Simulation summary

Crystal & System & Theory & Remark & Result \\
\hline
F-terminated m-ZrO2(-111) (18.0 F nm⁻²) & reaction Zr* + 4 F* + 4 H2(g) → Zr vacancy + ZrH4(g) + 4 HF(g) at a top Zr atom (originally bonded to 6 F; already out on the surface, 6.4 Å from its lattice site), in a rebuilt form of the surface, 1.33 nm² cell & HSE06-D3(BJ)//r²SCAN+rVV10 & r2SCAN+rVV10 missed its lab check on which materials etch; the surface has many rebuilt forms, and lower ones may exist; the surface is metastable, as it has a lower form & total reaction energy per atom removed 11.40 eV \\
AlN & complex of a N vacancy and a Zr-on-Al substitution (V_{N}–Zr_{Al}), charge 0, spin 1, about Cs symmetry, nucleus: N with 4 Al at 1.87 to 1.91 Å, 3.56 Å from the atom with the most spin, mean of 2 alike & DD-PBE0 on HSE06 geometries & - & ¹⁴N Fermi contact hyperfine constant 8.98 MHz; ¹⁴N anisotropic hyperfine constant b (A∥ = a + 2b) 1.39 MHz; N↑ − N↓ in the atom's Voronoi cell 0.060 electrons \\